Computed values

We ran HSE06 on r²SCAN+rVV10 geometries on polar orthorhombic HfO2 (space group 29) with cation-site Ca at 3.12% and compensating O vacancies on 1.56% of the O sublattice ((111) film, +2% biaxial strain, Hf31CaO63 SQS cell, homogeneous polarization switching with polar and spacer layers interchanged) (remark: another path to the same state is lower) and found that its calculated band gap (at the transition state) is 5.46 eV.

We ran HSE06 on r²SCAN+rVV10 geometries on polar orthorhombic ZrO2 (space group 29) with cation-site Sb at 18.8% and compensating O vacancies on 4.69% of the O sublattice (stress-free, Zr26Sb6O61 SQS supercell, one configuration) (remark: not checked against measurements) and found that its calculated band gap (counting any defect levels) is 3.37 eV.

When tetragonal (P42/nmc) HfO2 with Nd on 6.25% of the cation sites and compensating vacancies on 1.56% of the O sites (clamped to the polar phase's (111) plane at -2% biaxial strain, in its own lowest orientation, one quasi-random Hf30Nd2O63 cell) is calculated with DFT-LDA (remark: not checked against measurements; the tetragonal cell is distorted, and is tetragonal only on average; 4f levels left out), the calculated band gap (counting any defect levels) is 4.20 eV.

When Hf0.75Zr0.25O2 (T phase, P42/nmc symmetry) (stress-free, Hf24Zr8O64 SQS supercell, one configuration) is calculated with HSE06 on r²SCAN+rVV10 geometries, the calculated band gap is 6.12 eV.